amorphous indium zinc oxide with an atomic In:Zn ratio of 1:1, In atom (neighbours O at 2.07, 2.16, 2.20, 2.24, 2.24 and 2.49 Å; nearest metal Zn at 2.89 Å; 3.56 Å from the defect) at interstitial H (charge 0; as H on metal; nearest metals Zn at 1.8 Å, Zn at 1.8 Å, In at 3.6 Å, In at 3.6 Å and Zn at 3.6 Å) | LAK on r2SCAN geometries (remark: a learned potential made the glass; the isotropic part lacks core polarization; this form is never the stable one in HSE06) | isotropic ¹¹⁵In hyperfine coupling: -26.9 MHz | principal ¹¹⁵In hyperfine value (smallest in size): -26.4 MHz | principal ¹¹⁵In hyperfine value (middle in size): -26.7 MHz | principal ¹¹⁵In hyperfine value (largest in size): -27.5 MHz
pristine W(110), C atom (in C2H5; bonded to 3 H and C, and to W of the surface) of reacted ZnEt2 (split into C2H5Zn (on W) and C2H5 (on W)), coverage 0.88 per nm² | r2SCAN ΔSCF on r2SCAN+rVV10 geometries (remark: not checked against measurements; other products may be lower) | core-level C 1s binding-energy shift (relative to C bonded to 3 H and C in gaseous ZnEt2, after adding the adsorbate-free surface's work function): -0.49 eV | initial-state part of the C 1s shift (relative to C bonded to 3 H and C in gaseous ZnEt2, after adding the adsorbate-free surface's work function): 2.38 eV | final-state (screening) part of the C 1s shift (relative to C bonded to 3 H and C in gaseous ZnEt2, after adding the adsorbate-free surface's work function): -2.87 eV